{"formula": "hydroxylated monoclinic HfO2(-111), with 2.3 terminal OH and 2.3 bridging OH per nm²", "case": "band of the Hf-O stretch of OH bonded to Hf (mixed with the torsion of OH bonded to Hf; one mode per cell) at the reacting site before the step O-H* + SiMe3Cl → O-SiMe3* + HCl, 1.3 nm² cell", "xc": "rev-vdW-DF2", "average bond length for the stretching mode [Å]": 2.050}